## amorphous InGaZnO4, Ga atom (bonded to 4 O; 3.55 Å from the defect) at an O vacancy holding one H (charge +1; as H on metal; the missing O was bonded to 2 In, 1 Ga and 1 Zn; nearest metals In at 2.0 Å, Zn at 2.1 Å, Ga at 2.2 Å, In at 2.8 Å and Zn at 3.2 Å)
r²SCAN results
remark: such values missed their lab check; a learned potential made the glass; the sign means little, as η is near 1
quadrupole coupling C_Q of ⁷¹Ga: 24.7 MHz
field-gradient asymmetry η: 0.90